- Sc2GeS in R-3m: r2SCAN unit-cell parameter a 3.780 Å, unit cell dimension c 18.88 Å, ρ_calc 4.148 g/cm³, average nearest-neighbour interatomic distance 2.690 Å, minimum nearest-neighbour distance 2.689 Å
- diamond cubic Si in Fd-3m: WC calculated largest energy gap near the Fermi level 0.481 eV, calculated energy gap between occupied and unoccupied states 0.481 eV [measured: band gap 1.12 eV (diamond structure)]
- NiAg2Sr2O2Se2 in I4/mmm, (100) face, 7.9 Å film: r2SCAN average nearest-neighbour interatomic distance 2.357 Å, slab thickness between the outermost nuclei 6.628 Å, minimum nearest-neighbour distance 1.868 Å
- Co5BSi2 in I4/mcm: SevenNet-l3i5 (machine-learned potential) average volume per atom 10.0 Å^3/atom
- NiRh4 in I4/mmm: HSE03 electronic density of states near the Fermi level (within about 0.4 eV) 1.019 states/eV per atom
- Co5Cr, (100) slab, about 7 Å thick ({110} on the underlying cubic axes), with Fe for the outermost Co: r2SCAN (remark: doubtful) work function 3.96 eV
- Ga6Ba2SiGe in Amm2: r2SCAN unit-cell parameter a 6.604 Å, cell parameter along the b axis 6.615 Å, unit cell dimension c 10.19 Å, ρ_calc 5.919 g/cm³, average nearest-neighbour interatomic distance 2.762 Å, average distance from Ba to its 18 nearest neighbors 3.536 Å
- TiFe3Bi3PbO12 in P1, neutral vacancy on the O sublattice (VO) (site 12 of 12), 40-atom cell: HSE06 (remark: not the ground state) calculated energy gap between occupied and unoccupied states 0.443 eV, net spin magnetisation per cell 28 Bohr magnetons, maximum atom-resolved spin moment 3.992 Bohr magnetons
- ScNi4Cu in F-43m, neutral Cu-on-Sc antisite, 24-atom cell, from the pure elements: HSE06 (remark: doubtful: it includes the strain energy of another functional's geometry) formation energy E_f 3.53 eV
- Sc5Y2N7 in C2/m: HSE06 average volume per atom 12.3 Å^3/atom
- Al6Pt4Ca in P-6m2, Ge-on-Al substitution (GeAl) (5-fold site), 1 in 18: TM electronic density of states near the Fermi level (within about 0.4 eV) 0.360 states/eV per atom
- TiAg2MgS4 in I-4: HSE06 formation energy from the elements -0.98 eV per atom
- Al3Pt2 in P-3m1, Si-on-Pt substitution (SiPt), 1 in 18: HSE06 (remark: doubtful: it includes the strain energy of another functional's geometry) energy of substitution 3.56 eV
- SnFeMnTa in F-43m: HISS (remark: doubtful: the k-points may have missed a band edge, or a crossing of bands) calculated E_gap 2.09 eV
- AgFrS in Cmcm, neutral vacancy on the Fr sublattice (VFr), 24-atom cell, from the pure elements: r2SCAN formation energy E_f 3.09 eV
- Y3AsS2 in Immm, (100) face, 5.9 Å film: SevenNet-l3i5 (machine-learned potential) surface energy γ 1.04 J m-2
- SnTaZrSe6 in Cm: TM (remark: doubtful: it includes the strain energy of another functional's geometry) formation energy from the elements -0.86 eV per atom
- Sc3Fe4Ge2Si2 in Immm, neutral Sc-on-Ge antisite, 33-atom cell, from the pure elements: vdW-DF2 (remark: not the ground state; doubtful: it includes the strain energy of another functional's geometry) formation energy E_f 1.65 eV
- TaAgCu2SSe3 in Cm: PBEsol electron effective mass 1.00 m_e
- NbHf2Ge2 in P4/mbm: r2SCAN electronic density of states near the Fermi level (within about 0.4 eV) 0.442 states/eV per atom
- Ga3NiCa3 in P-1: LDA electronic density of states near the Fermi level (within about 0.4 eV) 0.663 states/eV per atom
- Zn3CdMgTe5 in Imm2, (100) face, 8.8 Å film: HSE06 ionization energy 5.82 eV
- Ni3PtCa2 in R-3m, neutral C in an interstitial position (C_i), 24-atom cell, from the pure elements: MS2 (remark: doubtful: it includes the strain energy of another functional's geometry) formation energy E_f 0.37 eV
- Al3NiPt in P3m1, Fe-on-Pt substitution (FePt), 1 in 6: optB88-vdW (remark: doubtful: it includes the strain energy of another functional's geometry) energy of substitution 1.95 eV